First-principles data

compound, symmetry, case, experiment, functional, bulk modulus K [GPa]
wurtzite GaN, -, -, bulk modulus 188 GPa (hexagonal), PET-OMAD-S (machine-learned potential), 182
rhombohedral Lu2Al2GaN5, R-3m, -, -, PBE0, 222
tetragonal Y2CuAl, P4/mmm, -, -, HSE12s, 65
rhombohedral BaLa2Ru, R3m, -, -, MACE-MPA-0 (machine-learned potential), 21
orthorhombic CaHN, Pnma, -, -, DFT-PBEsol, 66
trigonal In3Al3P5Sb, P3m1, -, -, PET-MAD-S 1.6 (machine-learned potential), 67
orthorhombic GaVO4, Cmcm, -, -, DFT (LDA), 109
rhombohedral CsIF6, R-3m, -, -, DFT-PBEsol, 8
Ga3B2As4Sb, R3m, -, -, PET-MAD-S 1.6 (machine-learned potential), 78
hexagonal Hf2Ti2Al3, P6/mmm, -, -, PET-OMat-S (machine-learned potential), 104
triclinic AlIn2GaS2Se4, P1, -, -, PET-OMat-S (machine-learned potential), 21
PtPdCu2, Fm-3m, -, -, MACE-MPA-0 (machine-learned potential), 162
triclinic Ca2BrCl7, P1, -, -, DFT-PBEsol, 15
monoclinic Zn2VO4, C2/m, -, -, DFT-PBEsol, 97
TaIr, P4/mmm, -, -, DFT-PBEsol, 299
monoclinic Ga2AlB3N2Sb4, Cm, -, -, PET-MAD-S 1.6 (machine-learned potential), 81
Nb2Ti3Mn, R-3m, -, -, HSEsol, 174
orthorhombic Al2GaBAs4, Pmm2, -, -, DFT-PBEsol, 81
B3PAsSb, Cm, -, -, DFT-PBEsol, 135
rhombohedral NaFe2BiO6, R3, -, -, DFT-PBEsol, 138
rhombohedral CaLaAsSe, R3m, -, -, DFT-PBEsol, 57
tetragonal Cd2SbI, I-42d, -, -, DFT-PBEsol, 28
trigonal MnPd2O6, P-31m, -, -, rVV10, 76
hexagonal ZrNiAuAl, P-6m2, -, -, DFT-PBEsol, 159
Pd3PtTe4, C2/m, -, -, PET-MAD-S 1.6 (machine-learned potential), 94
monoclinic VTaGe4, C2/m, -, -, PET-OMAD-S (machine-learned potential), 145
orthorhombic CdZn4SeTe4, Imm2, -, -, MACE-MPA-0 (machine-learned potential), 45
tetragonal Mg2YIn5O2, I4/mmm, -, -, MACE-MPA-0 (machine-learned potential), 33
tetragonal Pd2InGa, P4/mmm, -, -, MACE-MPA-0 (machine-learned potential), 108
tetragonal HfTaIn4, P4/mmm, -, -, DFT-PBEsol, 94
perovskite KTaO3, -, initialized in the P4mm phase, "bulk modulus 235 GPa (cubic perovskite, adiabatic)", PET-OMAD-S (machine-learned potential), 193
tetragonal CdAu2Al, P4/mmm, -, -, DFT-PBEsol, 124